Formula, Space group, System, Functional, Result
NbTi2SiC4, P3m1, -, DFT (r2SCAN), density of electronic states g(E) within roughly 0.2 eV on either side of the Fermi level 0.302 states/eV per atom
NiCoO2, R-3m, -, DFT (LDA), density of electronic states g(E) within roughly 0.2 eV on either side of the Fermi level 0.611 states/eV per atom; mean Fermi speed 1.995 10⁵ m/s
Al2C3, C2/m, constrained to the Mg2C3 lattice, rSCAN, density of electronic states g(E) within roughly 0.2 eV on either side of the Fermi level 0.288 states/eV per atom
AgCu2AsTe4, I-42m, -0.8% isotropic strain within the (001) plane, DFT (r2SCAN), density of electronic states g(E) within roughly 0.2 eV on either side of the Fermi level 0.217 states/eV per atom; strain energy per atom 0.681 meV atom⁻¹; direction-averaged in-plane stress σ_ip (positive for tension) -0.453 GPa
ordered Hf0.5Ti1.5Zn, P4mm, -, DFT (r2SCAN), density of electronic states g(E) within roughly 0.2 eV on either side of the Fermi level 0.844 states/eV per atom; isotropically averaged Drude plasma energy 3.733 eV; ω_p (basal plane) 4.053 eV; unscreened plasma frequency along c 2.992 eV; orientation-averaged ρλ product 11.84 10⁻¹⁶ Ω m²; ρλ figure of merit for basal-plane transport 10.13 10⁻¹⁶ Ω m²
V6IrGa, Pm-3, -, DFT (r2SCAN), density of electronic states g(E) within roughly 0.2 eV on either side of the Fermi level 0.879 states/eV per atom
AlScCu2O2Te2, P4mm, -, PBEsol+SOC, density of electronic states g(E) within roughly 0.2 eV on either side of the Fermi level 0.241 states/eV per atom
TiNb2Ru2N5, P3m1, -, DFT-PBEsol, density of electronic states g(E) within roughly 0.2 eV on either side of the Fermi level 0.651 states/eV per atom
Pt2CuAl, Fm-3m, -, DFT-PBEsol, density of electronic states g(E) within roughly 0.2 eV on either side of the Fermi level 0.459 states/eV per atom; mean Fermi speed 6.232 10⁵ m/s; ΔE relative to P4/mmm 52.03 meV atom⁻¹
PtTe5, Cmmm, -, optPBE-vdW, density of electronic states g(E) within roughly 0.2 eV on either side of the Fermi level 0.305 states/eV per atom
ordered SrCdSi0.5Ge0.5, P4mm, constrained to the Sr2Mg2SiGe lattice, mBEEF, density of electronic states g(E) within roughly 0.2 eV on either side of the Fermi level 0.178 states/eV per atom
CaScCu2Al2, P-3m1, -, hybrid DFT (HSE06), density of electronic states g(E) within roughly 0.2 eV on either side of the Fermi level 0.376 states/eV per atom; Hill-averaged shear modulus G_H 42.04 GPa; VRH Young's modulus 102.7 GPa; elastic constant C11 157.9 GPa; elastic constant C12 47.56 GPa; elastic constant C13 19.39 GPa